Task: estimate the TASK on r2SCAN geometries result for heavily As-doped In2O3 (Ia-3) with 3.12% substitution on the In sublattice (9.5×10²⁰ cm⁻³) (neutral dopants periodically arranged on sites of symmetry 1 with 6-fold oxygen coordination, undoped lattice constants from r2SCAN, SOC omitted) (remark: not checked against measurements; another form is close in energy, and other methods may prefer it).
Answer: calculated mean energy of the second-lowest impurity band in the gap relative to the VBM 1.48 eV, calculated lowest energy of the second-lowest impurity band in the forbidden gap, measured from the valence-band maximum 1.32 eV, calculated maximum energy of the second-lowest defect band in the gap above the VBM 1.52 eV, filling of the second-lowest impurity band in the gap 100 %, on-site As contribution to the second-lowest impurity band in the forbidden gap 25 % and As-neighbor weight of the next-to-lowest impurity band in the gap 60 %

Q: What does HSE06 on r2SCAN geometries give for Hf_Zn-doped Zn2SnO4 (P4122) at 12.5% site fraction, 3.1×10²¹ Hf/cm³ (neutral dopants periodically arranged on sites of symmetry 1 with 6-fold oxygen coordination, undoped lattice constants from r2SCAN, SOC omitted) (remark: not checked against measurements; another form is close in energy, and other methods may prefer it)?
A: The calculated mean energy of the second-lowest impurity band in the gap relative to the VBM is 2.96 eV, the calculated lowest energy of the second-lowest impurity band in the forbidden gap, measured from the valence-band maximum is 2.06 eV, the calculated maximum energy of the second-lowest defect band in the gap above the VBM is 3.23 eV, the filling of the second-lowest impurity band in the gap is 100 %, the on-site Hf contribution to the second-lowest impurity band in the forbidden gap is 2 % and the Hf-neighbor weight of the next-to-lowest impurity band in the gap is 37 %.